DFT results

DFT (PBEsol) predicts that the (010) facet of cesium tin fluoride in Pnma, No. 62 (film 9.0 angstroms in thickness) has a calculated bandgap of 3.9 eV.